{"formula": "single Cu adatom on a bilayer of Zn adopting the in-plane lattice of Cu(100)", "xc": "PBEsol", "remark": "not checked against measurements; the adatom is metastable, as it's lower once it enters or rearranges the surface; it may sink or react before it hops; the adatom is partly embedded, or the surface buckles under it; the added element's arrangement is assumed", "surface exchange barrier [eV]": 0.255}